Calculations on trigonal ZnBeS₂ in P3m1, trigonal with r2SCAN with spin–orbit coupling yield a valence spin splitting of 0.00 meV and a conduction spin splitting of 1 meV. With r2SCAN with spin–orbit coupling, we obtain for orthorhombic Na₂GaF₅ in Cmcm, orthorhombic a valence spin splitting of 0.00 meV, a valence spin splitting coefficient α of 0.00 eV Å, a conduction spin splitting of 0.00 meV and a conduction spin splitting coefficient α of 0.00 eV Å. Calculations on monoclinic Ba₂SrAl₂As₄ in C2/m, monoclinic with r2SCAN with spin–orbit coupling yield a valence spin splitting of 0.00 meV, a valence spin splitting coefficient α of 0.00 eV Å, a conduction spin splitting of 0.00 meV and a conduction spin splitting coefficient α of 0.00 eV Å. Calculations on triclinic C₁₂H₂₃PSe in P1̄, triclinic with r2SCAN with spin–orbit coupling yield a valence spin splitting of 0.00 meV, a valence spin splitting coefficient α of 0.00 eV Å, a conduction spin splitting of 0.00 meV and a conduction spin splitting coefficient α of 0.00 eV Å. With r2SCAN with spin–orbit coupling, we obtain for tetragonal FrPb₂F₅ in I4/mmm, tetragonal a valence spin splitting of 0.00 meV, a valence spin splitting coefficient α of 0.00 eV Å, a conduction spin splitting of 0.00 meV and a conduction spin splitting coefficient α of 0.00 eV Å. Calculations on rhombohedral Ag₃Sc₃HfTe₈ in R3̄m, rhombohedral with r2SCAN with spin–orbit coupling yield a valence spin splitting of 0.00 meV, a valence spin splitting coefficient α of 0.00 eV Å, a conduction spin splitting of 0.00 meV and a conduction spin splitting coefficient α of 0.00 eV Å. Calculations on trigonal Na₂NiTeO₆ in P3̄1c, trigonal with r2SCAN with spin–orbit coupling yield a valence spin splitting of 0.00 meV, a valence spin splitting coefficient α of 0.00 eV Å, a conduction spin splitting of 0.00 meV and a conduction spin splitting coefficient α of 0.00 eV Å. With r2SCAN with spin–orbit coupling, we obtain for RbAuBr2Cl in I4/mmm a valence spin splitting of 0.00 meV, a valence spin splitting coefficient α of 0.00 eV Å, a conduction spin splitting of 0.00 meV and a conduction spin splitting coefficient α of 0.00 eV Å. With r2SCAN with spin–orbit coupling, we obtain for CaCuScSe3 in Cmcm a valence spin splitting of 0.00 meV, a valence spin splitting coefficient α of 0.00 eV Å, a conduction spin splitting of 0.00 meV and a conduction spin splitting coefficient α of 0.00 eV Å. With r2SCAN with spin–orbit coupling, we obtain for monoclinic KInSi₂O₆ in C2/c, monoclinic a valence spin splitting of 0.00 meV, a valence spin splitting coefficient α of 0.00 eV Å, a conduction spin splitting of 0.00 meV and a conduction spin splitting coefficient α of 0.00 eV Å. Calculations on Fr3OI in P63/mmc with r2SCAN with spin–orbit coupling yield a valence spin splitting of 0.00 meV, a valence spin splitting coefficient α of 0.00 eV Å, a conduction spin splitting of 0.00 meV and a conduction spin splitting coefficient α of 0.00 eV Å. Calculations on trigonal RbAgSeCl₆ in P312, trigonal with r2SCAN with spin–orbit coupling yield a valence spin splitting of 17 meV, a valence spin splitting coefficient α of 0.12 eV Å and a conduction spin splitting of 180 meV. With r2SCAN with spin–orbit coupling, we obtain for BiAuS2 in P1 a valence spin splitting of 40 meV, a conduction spin splitting of 280 meV and a conduction spin splitting coefficient α of 1.5 eV Å. Calculations on monoclinic CsCaPSe₄ in P2₁/m, monoclinic with r2SCAN with spin–orbit coupling yield a valence spin splitting of 0.00 meV, a valence spin splitting coefficient α of 0.00 eV Å, a conduction spin splitting of 0.00 meV and a conduction spin splitting coefficient α of 0.00 eV Å. With r2SCAN with spin–orbit coupling, we obtain for monoclinic PdSO₃ in P2₁/m, monoclinic a valence spin splitting of 0.00 meV, a valence spin splitting coefficient α of 0.00 eV Å, a conduction spin splitting of 0.00 meV and a conduction spin splitting coefficient α of 0.00 eV Å. With r2SCAN with spin–orbit coupling, we obtain for FrH2Cl3 in C2/c a valence spin splitting of 0.00 meV, a valence spin splitting coefficient α of 0.00 eV Å, a conduction spin splitting of 0.00 meV and a conduction spin splitting coefficient α of 0.00 eV Å.